Calculated properties

- a shorted capacitor of wurtzite Al0.67Sc0.33N (0001) between Pd(110) electrodes, 8 cation planes thick, ordered alloy with zigzag chains of the rarer cation, fcc Pd strained to fit the film, abrupt single-domain model, at the interface that the polarization points toward: r2SCAN+rVV10 (remark: not checked against measurements; the electrode is strained by up to 5.6%; an electrode reconstructed) N(film)–Pd(electrode) contacts per unit interface area 3.6 per nm², minimum N(film)–Pd(electrode) interatomic distance d_min 2.33 angstrom, mean interfacial bond length between film N and electrode Pd 2.37 angstrom, Al(film)–Pd(electrode) contacts per unit interface area 16.9 per nm², minimum Al(film)–Pd(electrode) interatomic distance d_min 2.49 angstrom, mean interfacial bond length between film Al and electrode Pd 2.66 angstrom